Calculations on bismuth incorporated on the selenium sublattice (next to 3 Cd and 1 Ga) in AgCd$_{2}$GaS$_{2}$Se$_{2}$ (Cm, #8) (1 of 8 replaced) with SOGGA (remark: doubtful: the moment doesn't fit the electron count, so bands are partly filled on this k-mesh) yield a theoretical HOMO-LUMO energy gap ΔE$_{HL}$ of 0.000 eV.

Calculations on intermetallic SrCa$_{2}$Au$_{3}$ (P4/mmm, #123) with WC yield an electronic density of states near the Fermi level (within about 0.2 eV) of 0.641 states/eV per atom.

With MS-B86bl, we obtain for intermetallic MoPd$_{5}$ (Cmmm, #65) an electronic density of states near the Fermi level (within about 0.2 eV) of 0.834 states/eV per atom.

With r2SCAN+rVV10, we obtain for the dinickel boride (110) surface (Fm-3m, #225) (8.5 Å thick layer) a specific surface energy of 2.61 J/m².

With r²SCAN, we obtain for a neutral Li interstitial in Ba2SrNBi (P4/mmm) (30-atom cell) a theoretical HOMO-LUMO energy gap ΔE$_{HL}$ of 0.000 eV.

Calculations on a neutral Ni vacancy (site 1 of 3) in PtNi6AgAl8 (Cmmm) (32-atom cell) with r²SCAN yield an electronic density of states near the Fermi level (within about 0.4 eV) of 0.367 states/eV per atom.

Calculations on phosphorus incorporated on the boron sublattice (10-fold site) in manganese boride (Mn$_{5}$B$_{3}$) (Fmmm, #69) (1 of 12 replaced) with GGA-PBEsol yield an electronic density of states near the Fermi level (within about 0.4 eV) of 0.865 states/eV per atom, a spin polarization near E$_{F}$ of 24.54 %, a M$_{tot}$ per cell of 26.07 Bohr magnetons and a largest local magnetic moment (spin contribution) of 1.373 Bohr magnetons.

With GGA-PBEsol, we obtain for a (001)-oriented surface of hafnium copper germanide (Hf$_{2}$CuGe) (P2$_{1}$/m, #11) (14.0 Å thick layer) a mean NN distance of 2.528 Å, a film thickness t from the outermost nuclear positions of 11.96 Å and a shortest interatomic contact of 2.401 Å.

With mBEEF, we obtain for In substituting for P (site 2 of 5) in BeP2 (C2/c) (1 in 32) (remark: doubtful: it includes the strain energy of another functional's geometry) a substitution energy E$_{sub}$ of 2.54 eV.

When MoTe2 (P63/mmc) is measured, the ionisation energy is 4.9 eV ((0001) face, photoemission). With LAK, we obtain for a 2D form of molybdenum ditelluride (P-6m2, #187) (4 ML) an ionisation energy of 4.85 eV.

Calculations on a (100)-oriented surface of strontium beryllium nitride (SrBe$_{2}$N$_{2}$) (I4/mcm, #140) (5.6 Å thick layer) with HSE12 (remark: doubtful: it includes the strain energy of another functional's geometry) yield a specific surface energy of 2.12 J/m².

Calculations on calcium palladium phosphide (CaPd$_{4}$P$_{2}$) (P4$_{2}$/mnm, #136) with r2SCAN-L (remark: doubtful: it includes the strain energy of another functional's geometry) yield a formation enthalpy of -0.70 eV/atom.

With PET-MAD-S 1.6 (machine-learned potential), we obtain for Tl$_{3}$SeF (P2$_{1}$/m, #11) a volume of 28.9 Å³ per atom.

Calculations on a (010)-oriented surface of iridium manganese telluride (Ir$_{2}$MnTe$_{6}$) (C2/m, #12) (7.9 Å thick layer) with HSE (remark: doubtful: it includes the strain energy of another functional's geometry) yield a specific surface energy of 0.75 J/m².

With BLYP, we obtain for calcium magnesium selenide (CaMg$_{5}$Se$_{6}$) (P31m, #157) (remark: doubtful: it includes the strain energy of another functional's geometry) a formation enthalpy of -1.57 eV/atom.

With MS-PBEl, we obtain for the (110) surface of YScPd2 (P4/mmm) (9.5 Å film) (remark: doubtful: it includes the strain energy of another functional's geometry) a specific surface energy of 1.07 J/m².

With r2SCAN+rVV10, we obtain for lithium rhenium bromide (Li$_{2}$ReBr$_{6}$) (P-31m, #162) (remark: not the ground state) an a of 6.541 Å, a unit-cell edge length c of 6.221 Å, a mass density of 4.895 g/cc, a mean NN distance of 2.560 Å and a mean interlayer distance of 6.221 Å.

Calculations on the neutral rhodium vacancy (5-fold site) in yttrium rhodium arsenide (YRh$_{2}$As$_{2}$) (P4/nmm, #129) (vs. pure elements, 30 atoms/cell) with GGA-PBEsol yield a defect formation energy of 1.03 eV.

Calculations on europium tin fluoride (EuSnF$_{7}$) (P2$_{1}$, #4) with SevenNet-l3i5 (machine-learned potential) yield a formation enthalpy of -2.98 eV/atom.

With GFN1-xTB (tight binding), we obtain for Ga$_{3}$Al$_{2}$As$_{3}$PSb (C2, #5) a volume of 23.6 Å³ per atom.

With r²SCAN, we obtain for silicon incorporated on the gallium sublattice (site 3 of 7) in Ga$_{7}$P$_{2}$As$_{4}$Sb (R3m, #160) (1 of 21 replaced) an a of 4.018 Å, a unit-cell edge length c of 68.83 Å, an average distance from the impurity site to the 4 nearest atoms of 2.501 Å and a relative change in volume per atom of 0.398 %.

Calculations on a (001)-oriented surface of lead cadmium sulfide (Pb$_{2}$CdS$_{3}$) (Cmcm, #63) (11.7 Å thick layer) with r2SCAN+SOC yield an E$_{vac}$ − E$_{CBM}$ of 3.32 eV.

Calculations on the intermetallic MgY$_{4}$Zn$_{2}$Al (10-10) surface (R-3m, #166) (4.4 Å thick layer) with HSE yield a workfunction of 3.27 eV.

Calculations on intermetallic LuCuAl (P31m, #157) with HSEsol yield an electronic density of states near the Fermi level (within about 0.4 eV) of 0.399 states/eV per atom.

Calculations on a (100)-oriented surface of barium copper oxide (Ba$_{2}$Cu$_{2}$O$_{3}$) (C2/m, #12) (19.4 Å thick layer) with SG4 yield a specific surface energy of 0.47 J/m².

With HSE, we obtain for a neutral Bi interstitial in Zr6BiSb (Pm-3) (32-atom cell, from the pure elements) (remark: doubtful: it includes the strain energy of another functional's geometry) a defect formation energy of 2.13 eV.

With HSE, we obtain for a (100) film of Hf2IrCo2 (about 10 Å thick (on the ordered crystal's own axes), with Ni for the outermost Co) a workfunction of 3.56 eV.

With MS0, we obtain for tantalum incorporated on the hafnium sublattice (6-fold site) in hafnium germanide (Hf$_{3}$Ge$_{2}$) (P4/mbm, #127) (x_Ta = 16.7%) an electronic density of states near the Fermi level (within about 0.4 eV) of 0.562 states/eV per atom.

Calculations on a sheet of SnZnS2 (Cm) (2 layers) with rVV10 yield a directionally averaged hole effective mass (harmonic mean) of 3.477 m₀.

Calculations on the (010) surface of Ca6SeTe5 (C2/m) (13.2 Å film) with MACE-MPA-0 (machine-learned potential) yield a specific surface energy of 0.57 J/m².

Calculations on As9SeS5 (Cm) with vdW-DF-C09 (remark: doubtful: it includes the strain energy of another functional's geometry) yield an enthalpy of mixing ΔH$_{mix}$ from the R-3m end members As$_{3}$Se$_{2}$ and As$_{3}$S$_{2}$ of 4.180 meV per atom.

With r²SCAN, we obtain for zirconium incorporated on the tantalum sublattice in intermetallic TaMo$_{6}$ (R-3, #148) (1 of 5 replaced) an electronic density of states near the Fermi level (within about 0.4 eV) of 0.519 states/eV per atom.